SCAN run on cubic LaYAl4 in F-43m, Zr atom occupying a La lattice site, 1 out of 4 finished: substitutional energy = 0.1 eV
PET-OMAD-S (machine-learned potential) run on trigonal Ge2P2Te in P-3m1, free-standing 2D crystal, 1 ML (remark: doubtful: it includes the strain energy of another functional's geometry) finished: E_form = 0.2 eV atom⁻¹
GGA-PBE run on L12 ZrIr3 in Pm-3m, (111) slab, film thickness 11.5 Å finished: surface energy = 2.4 J/m^2
GGA-PBE run on orthorhombic K4Li2AsP in Amm2 finished: E_form = -0.4 eV atom⁻¹
HSE06 hybrid DFT run on ordered SnSe0.5S1.5, neutral S-on-Se antisite defect in a sheet, supercell of 36 atoms finished: electron affinity (EA) = 5.1 eV
PBE+D3(BJ) run on 2H-SnS2 in P-3m1, Hf atom occupying a Sn lattice site, 1 out of 9 finished: substitutional energy = -2.9 eV
GGA-PBE run on triclinic TeSe5 in P1 finished: crystallographic density D_x = 4.762 g/cm³, nearest-neighbor distance averaged over all atoms = 2.446 Å, unit-cell edge length a = 4.517 Å, b-axis length = 6.828 Å, unit-cell edge length c = 6.848 Å, average distance from Te to its 2 nearest neighbors = 2.609 Å
GGA-PBE run on tetragonal ordered Si1.5Ge0.5C in I-4m2, (100) slab, film thickness 8.1 Å finished: DOS near E_F (about ±0.2 eV) = 0.179 states/eV per atom
GGA-PBEsol run on rhombohedral Li16Nb2N8O in R-3, neutral interstitial N, supercell of 27 atoms finished: total spin magnetic moment of the cell = 1 μ_B, maximum site-projected spin moment = 0.165 μ_B
HSE06@PBE run on thenardite (Na2SO4) in Fddd, (010) slab, film thickness 12.2 Å finished: VBM depth below vacuum = 7.8 eV
r²SCAN+rVV10+SOC run on rhombohedral B2CTe in R3m, free-standing 2D crystal, 1 ML (remark: doubtful: it includes the strain energy of another functional's geometry) finished: E_form = 0.8 eV atom⁻¹
r2SCAN meta-GGA run on rhombohedral SnBiInTe4 in R3m, free-standing 2D crystal, 1 ML (remark: doubtful) finished: electron affinity (EA) = 4.5 eV